We ran HISS on a nanosheet of ZnSnS₂ (bilayer, 0° twist, S at the hollow site) (remark: doubtful) and found that its WF is 3.2 eV.
We ran DFT-LDA on a nanosheet of BiHfTe (double layer, interlayer rotation 180°, Te at the Hf top site) and found that its WF is 4.9 eV.
We ran DFT-LDA on a nanosheet of Co₂AsTe₂ (double layer, interlayer rotation 180°, Te–Te eclipsed across the interface) and found that its WF is 4.8 eV.
We ran rSCAN on a sheet of SnGeTe2 (two layers, turned 180°, Sn over a deeper Te) (remark: doubtful) and found that its WF is 4.9 eV.
We ran MS2 on a nanosheet of GeSb₂Se₄ (bilayer, 0° twist, Se over deeper-lying Se) (remark: doubtful: the k-mesh, or the interpolation on it, may be too coarse) and found that its WF is 5.6 eV.
We ran TM on a nanosheet of SnNi₂Te₂ and found that its WF is 4.9 eV.
When a nanosheet of NbTaCSe₂ (double layer, interlayer rotation 180°, Se at the Nb top site) is calculated with r2SCAN+rVV10 (remark: doubtful), the WF is 5.2 eV.
When a sheet of NiTe (two layers, parallel, Te over a deeper Te) is calculated with DFT-LDA, the WF is 4.8 eV.
When a nanosheet of Ga₂Mn₂Se₅ (2L, parallel, top-layer Se over bottom-layer Ga) is calculated with DFT-LDA, the WF is 4.1 eV.
We ran r2SCAN+D3(BJ) on a nanosheet of GaNi₃Te₂ (double layer, interlayer rotation 180°, Te at the Ga top site) and found that its WF is 4.4 eV.
We ran BEEF-vdW on a nanosheet of zinc metastannate (bilayer, parallel stacking, O over O) (remark: doubtful) and found that its WF is 5.7 eV.
When a nanosheet of Ti₂PSe₂ (bilayer, parallel stacking, Se over Se) is calculated with rVV10, the WF is 5.5 eV.